WC gives a neutral O vacancy (next to 1 Mn, 1 Sb and 1 Sn) in MnSnSb2O8 in Cmmm (24-atom cell, from the pure elements) (remark: not the ground state; doubtful: it includes the strain energy of another functional's geometry) an E_form of 2.9 eV.